First-principles data

amorphous In-Zn oxide (In:Zn = 1:3), O atom (bonded to 1 In and 2 Zn; 2.94 Å from the defect) at an O vacancy holding one H (charge -1; as H on metal; the missing O was bonded to 1 In and 3 Zn; nearest metals Zn at 1.5 Å, Zn at 1.7 Å, Zn at 1.8 Å, Zn at 2.6 Å and Zn at 2.9 Å) | DFT (r2SCAN) (remark: not checked against measurements; a learned potential made the glass; metals trap two of the electrons, and in HSE06 such forms are almost never as stable as charge +1; without the cell's charged background, about 0.2 eV higher per unit of positive charge; with the core hole its sign may differ) | initial-state oxygen 1s core-electron binding energy minus its mean value in the film without defects: -0.49 eV | initial-state contribution to the O 1s binding energy shift, referenced to the same atom with no defect present: 0.04 eV
3C-silicon carbide (F-43m, #216), iridium-for-silicon substitution, charge state +1 | HSE06 (partly with r2SCAN force constants) + T-matrix (remark: not checked against measurements; the defect's scattering is probably a little low; a weak resonance can come from the cell's size; from a small supercell, whose images affect the defect strongly) | ν$_{res}$ for phonon scattering: 3.5 THz
titanium nitride (Fm-3m, #225), O at a vacancy trap on the Ti sublattice, O with 3 Ti and 4 N neighbors, incl. Ti vacancy formation, μ_O from H$_{2}$O with H$_{2}$ as product, μ_Ti from pure Ti | RPBE on rescaled r2SCAN geometries (remark: not checked against measurements) | E$_{sol}$ (no ZPE): 6.76 eV | dissolution energy with r2SCAN zero-point correction: 6.57 eV
slab model of the orthorhombic Pca21 HfO$_{2}$ (101) surface (free-standing, 8 cation layers), polarization axis c, -3% applied biaxial strain, adsorbate-free, faces identified by their as-cleaved polarity | r2SCAN+rVV10 (remark: not checked against measurements; the film left that phase as it relaxed, and what it became depends on the search; the k-mesh can miss a band edge) | IP of the P+ surface: 5.85 eV | ionization potential (IP) of the negative polar face: 5.85 eV | electron affinity χ of the positively poled surface: 2.18 eV | electron affinity of the negative polar surface: 2.18 eV | calculated band gap (counting any surface states): 3.7 eV
inward diffusion of B at the Ru(0001) surface, 1.7 B atoms/nm², from its most stable site on the surface to that up to 2.15 Å deep | BEEF-vdW on rescaled rev-vdW-DF2 geometries (remark: not checked against measurements) | E$_{a}$ (overall, without ZPE): 1.67 eV
the gas-phase reaction Si(nBu)(OMe)3 → SiH(OMe)3 + C4H8, C4H8: 1-butene | r2SCAN-D4//PBE0-D3(BJ) (remark: not checked against measurements) | molar enthalpy of reaction, Δ_rH_m, at 298 K: 130.8 kJ/mol
amorphous In-Ga-Zn oxide (In:Ga:Zn = 10:1:1), O atom (bonded to 4 In; 2.87 Å from the defect) at an O vacancy holding two H (charge 0; as two H on metals; the missing O was bonded to 3 In; nearest metals In at 1.7 Å, In at 2.3 Å, In at 2.3 Å, In at 3.1 Å and In at 3.6 Å) | DFT (r2SCAN) (remark: such values missed their lab check; a learned potential made the glass) | ¹⁷O quadrupolar coupling constant C_Q: 2.35 MHz | electric field gradient asymmetry parameter: 0.81
copper (Fm-3m, #225), relaxed (111)[11-2] shear, constant hydrostatic P = 4 GPa, stress and strain measured from the pressurized state | DFT (r2SCAN) | effective elastic constant of the slowest sound wave at shear strain γ = 10.5%: 14.1 GPa
vacant Ni site in amorphous Ni$_{50}$Ta$_{50}$, averaged over the different sites | RPBE on r2SCAN geometries (remark: not checked against measurements; a learned potential made the glass; only 2 sites gave a value; sites were chosen for an easy hop of the host's atom) | Ni–vacancy exchange barrier for a neighbouring Ni atom: 1.35 eV
nickel disilicide, loosely packed step along the [11-2] direction on the (111) facet, C1 (fluorite) structure, non-reconstructed stepped (021) surface, whole Si-Ni-Si sandwich outermost, one-layer steps between 3.8 Å terraces, energetically most favourable edge in PBEsol halfway between the chemical potential limits, edge coordination down to 6 at Si, surplus of 1 Si per step period over crystal and terraces | r2SCAN+rVV10 on rescaled PBEsol geometries (remark: such dipoles came out smaller than the few measured ones) | step dipole per period along the edge (positive values lower the work function): -0.203 D
InF$_{3}$(01-12) surface, reaction In* + 3 F* + 3 SiBr4(g) → In vacancy + InBr3(g) + 3 SiFBr3(g) at a top In atom (originally bonded to 6 F), 1.17 nm² supercell | HSE06-D3(BJ)//r2SCAN+rVV10 (remark: r2SCAN+rVV10 missed its lab check on which materials etch) | overall reaction energy per removed atom: 0.84 eV
(2×1)-reconstructed Ge(100) surface with each dimer atom capped by a single H, etch step (*Ge)2(*GeH)GeH + HCl(g) → (*Ge)(*GeH)GeHCl + *GeH (HCl breaking the Ge-Ge back bond), cell area 1.28 nm² | RPBE//r2SCAN+rVV10 (remark: not checked against measurements) | pre-reaction adsorption energy (negative = favorable): 0.15 eV | ΔE (separated reactants → product): 0.54 eV
gas-phase ligand exchange SiH3N(CH3)2 + AlH(CH3)2 → SiH4 + Al(N(CH3)2)(CH3)2 | ωB97M-V//ωB97X-D3(BJ) (remark: not checked against measurements) | H(products) − H(reactants) at 298 K: -51.7 kJ/mol | Gibbs free energy of reaction at 100 °C and 1 bar: -36.8 kJ/mol | Gibbs free energy of reaction at 200 °C and 1 bar: -32.8 kJ/mol | Gibbs free energy of reaction at 300 °C and 1 bar: -28.7 kJ/mol | Gibbs free energy of reaction at 400 °C and 1 bar: -24.7 kJ/mol
amorphous In-Ga-Zn-O (In:Ga:Zn = 1:1:2), Zn atom (bonded to 5 O; 3.55 Å from the defect) at an O vacancy (charge 0; the missing O was bonded to 2 Ga and 1 Zn; nearest metals Ga at 1.6 Å, Ga at 1.6 Å, Zn at 2.4 Å, Zn at 3.2 Å and Zn at 3.6 Å) | DFT (r2SCAN) (remark: not checked against measurements; a learned potential made the glass; with the core hole its sign may differ) | initial-state zinc 1s core-electron binding energy minus its mean value in the film without defects: -0.24 eV | initial-state contribution to the Zn 1s binding energy shift, referenced to the same atom with no defect present: 0.01 eV
PdAl (P213), (100) surface, outer planes as cut: AlPd/AlPd/Pd/Al at depths of 0.0/1.0/2.4/2.5 Å | rev-vdW-DF2 (remark: not checked against measurements) | surface formation energy: 1.6 J/m^2
splitting of Si(OH)$_{3}$–CH$_{3}$ (a cluster mimicking low-k organosilica) at the Si–C bond by HF and H$_{3}$O⁺ acting together in water, 3 additional explicit water molecules, 1 M preassociated etchant, associative pathway | PBE0-D3(BJ)/SMD//B3LYP-D4 (remark: this method missed its lab check; the change with temperature is unreliable) | log10 of the reaction rate per bond in 1/s from the Eyring equation at 80 °C with the preassociated etchant complex at 1 M: -11.7
C segregant at the coincidence interface between Rh(111) and β-Si$_{3}$N$_{4}$(0001), one solute atom per 1.56 nm², with Si$_{3}$N$_{4}$ strained 2% and 2% to fit a 25:3 surface-cell match at 30° rotation | DFT (r2SCAN) (remark: not checked against measurements; an idealized interface, with no sites tried inside the Si3N4; the host has moments that may be an artifact) | surface segregation energy of an interstitial solute from bulk Rh onto the Rh fracture surface (< 0 when bound): -0.80 eV
gaseous SiF(OH)2⁺, singlet, cation of: fluorodihydroxosilicon | ωB97X-D3(BJ) | d(Si–F): 1.537 Å | r(Si-O) (center to ligand): 1.558 Å | smallest angle subtended at silicon by its fluorine and oxygen neighbours: 116 deg | largest ∠F–Si–O: 122 deg | θ(O–Si–O): 123 deg
post-reactive complex for Al(C$_{2}$H$_{5}$)$_{3}$ + SiH$_{2}$Cl$_{2}$ → Al(C$_{2}$H$_{5}$)$_{2}$Cl + SiH$_{2}$ClCH$_{2}$CH$_{3}$ (ligand exchange, gas phase), multiplicity = 1 | r2SCAN-D4//ωB97X-D3(BJ) (remark: not checked against measurements) | relative enthalpy at 298 K (vs. separated reactants): -137.7 kJ/mol
bare Pt(111), reaction aniline → NHPh* + H* (by N-H scission), 1.07 nm² cell, gas at 10 Pa | transition-state theory on optB88-vdW//r2SCAN+rVV10 (remark: r2SCAN+rVV10 missed its lab check on sticking probabilities; assumes that the H is carried off; its electronic state is in doubt) | common logarithm of the net per-site reaction rate in s⁻¹ at 150 °C, competition from other reactions ignored: 1.2 | common logarithm of the net per-site reaction rate in s⁻¹ at 250 °C, competition from other reactions ignored: 3.3 | common logarithm of the net per-site reaction rate in s⁻¹ at 350 °C, competition from other reactions ignored: 4.2 | common logarithm of the net per-site reaction rate in s⁻¹ at 450 °C, competition from other reactions ignored: 3.9
hydrogenated amorphous SiCN with 39 atomic percent hydrogen (simulated as Si$_{36}$N$_{22}$C$_{28}$H$_{54}$), one CH4 molecule, transition-state geometry, bottleneck of one supercell, Si13C10N3 ring, centered 1.67 Å from the nearest atom of the pristine host, shortest guest–host distance 1.75 Å for H···H | r2SCAN+rVV10 (remark: the glass is a bond-switching model) | 13th highest harmonic frequency of the guest (host atoms fixed): 230 cm^-1 | 14th highest harmonic frequency of the guest (host atoms fixed): 210 cm^-1
two-atom system of uncharged Co and In in free space, pair potential normalized to the Coulomb repulsion of the bare nuclei, lowest electronic state obtained | scalar-relativistic r2SCAN (remark: not checked against measurements) | screening function at r = 0.7 Å: 0.0224 | screening function at r = 0.8 Å: 0.0156 | screening function at r = 0.9 Å: 0.0111
polar Pca2₁ phase of ZrO$_{2}$ with 6.25 cat.% Ge, (111) film with ε$_{xx}$ = ε$_{yy}$ = 0% in the film plane, one Zr$_{30}$Ge$_{2}$O$_{64}$ SQS supercell, all polar units switched together via the tetragonal phase | r2SCAN+rVV10 | average displacement of the anions with respect to the cations: 0.473 Å | effective charge of an anion over its travel: -1.94 e
amorphous In-Ga-Zn-O (In:Ga:Zn = 3:1:2), Zn atom (bonded to 4 O; 2.97 Å from the defect) at interstitial H (charge +1; as a hydroxyl; nearest metals Zn at 2.2 Å, Ga at 2.5 Å, In at 2.6 Å, In at 2.9 Å and In at 2.9 Å) | DFT (r2SCAN) (remark: not checked against measurements; a learned potential made the glass; without the cell's charged background, about 0.2 eV higher per unit of positive charge; with the core hole its sign may differ) | initial-state zinc 1s core-electron binding energy minus its mean value in the film without defects: 0.28 eV | initial-state contribution to the Zn 1s binding energy shift, referenced to the same atom with no defect present: 0.31 eV
vacuum-separated ZrO$_{2}$ (110) slab containing 8 cation layers and constructed from the monoclinic structure (space group P21/c), HCl uptake: 1 per 39 Å² per face | r2SCAN+rVV10 (remark: not checked against measurements) | interlayer separation Δz between cation planes 1 and 2 (plane 1 at the surface, two-face average): 1.382 Å | interlayer separation Δz between cation planes 2 and 3 (plane 1 at the surface, two-face average): 2.201 Å | interlayer separation Δz between cation planes 3 and 4 (plane 1 at the surface, two-face average): 1.481 Å | interlayer separation Δz between cation planes 4 and 5 (plane 1 at the surface, two-face average): 2.154 Å
sinoite (disilicon dinitride oxide), vacancy–hydrogen complex ($\mathrm{V_{Si}}$–$\mathrm{H_{i}}$), energetically preferred configuration in each charge state | hybrid DFT (HSE06) (remark: the supercell may bias an open shell's anisotropy; not checked against measurements) | lowest principal value of the defect elastic dipole, q = -2, Fermi energy at the valence-band maximum (expansion positive): 1.0 eV | intermediate principal component of the defect elastic dipole in charge state -2, Fermi energy at the valence-band maximum, positive for a defect that expands the host: 8.3 eV | highest elastic dipole principal value for the defect with charge -2, Fermi level at the top of the valence band (expansion positive): 12.2 eV
gas-phase dissociative electron attachment e⁻ + GeMe3(NEt2) → GeMe2(NEt2) + CH3⁻ | B2GP-PLYP-D3(BJ)//ωB97X-D3(BJ) (remark: not checked against measurements) | thermochemical threshold at 0 K: 3.27 eV
Ga-Zn-O in the amorphous phase (Ga:Zn at. ratio 1:5), Zn atom (with a share of the trapped electrons; neighbours O at 1.94, 2.00 and 2.16 Å; nearest metal Zn at 2.54 Å; 3.7 Å from the defect) at interstitial H (charge -1; as a hydroxyl; nearest metals Zn at 2.4 Å, Zn at 2.4 Å, Zn at 2.6 Å, Zn at 2.6 Å and Zn at 3.3 Å) | HSE06 on r2SCAN geometries (remark: such values missed their lab check; a learned potential made the glass; it may ionize in a larger cell; metals trap two of the electrons, and in HSE06 such forms are almost never as stable as charge +1; includes a lasting rearrangement of the glass) | zinc-67 quadrupolar coupling C_Q: 19.5 MHz | electric field gradient asymmetry parameter: 0.87
(2×1)-reconstructed silicon (100) surface with one bromine atom bonded to each dimer atom, one impact of a neutral 15 eV Ar atom, incident along the normal, aimed at a point 0.1 Å from the highest atom, which is Br, on a line that passes 0.10 Å from Br 2.1 Å above the top and 0.70 Å from Si at the top, slab at 0 K, depths below the host's highest atom, negative above it | r2SCAN molecular dynamics (remark: one trajectory, not a mean) | PE gain (t = 66 fs): 3.48 eV | PE gain (t = 107.1 fs): 6.52 eV | PE gain (t = 527.1 fs): 6.11 eV
gallium nitride (P6$_{3}$mc, #186), wurtzite-type, uniaxial tensile stress ∥ [0001] added to a fixed isotropic tension of 2 GPa, cell otherwise relaxed, stress and strain taken from the prestressed state | RPBE (remark: not checked against measurements) | ideal tensile strength (first maximum of the true stress): 23.7 GPa | critical engineering strain ε$_{c}$ at peak tensile stress: 11.6 %
amorphous SiO2 with 4.1 OH per nm², pentakis(dimethylamido)tantalum adsorbed on a full inhibitor layer of bis(dimethylamino)dimethylsilane (bound by SiMe2(NMe2)2 + H* → SiC4H12N* + C2H7N; 2.1 per nm²), less one molecule per cell,, 1.45 nm² cell | ωB97M-V//r2SCAN+rVV10 (remark: not checked against measurements; one patch of a glass that a learned potential made; the reference layer relaxed to a lower form; the slab has a lower form) | adsorption energy for molecular (undissociated) adsorption, negative if favourable: -0.97 eV
(11-20)-oriented 180° domain wall in AgI with the wurtzite structure, armchair-type inversion domain boundary, (0001) biaxial strain +3% | HSE06 on r2SCAN+rVV10 geometries (remark: not checked against measurements; small changes of the gap are unreliable) | calculated band gap (of a single domain, on the supercell's k-mesh): 2.6 eV | calculated band gap (with the walls, on the supercell's k-mesh): 2.5 eV | valence band maximum relative to that of a single domain: -0.01 eV | conduction band offset relative to a single domain: -0.07 eV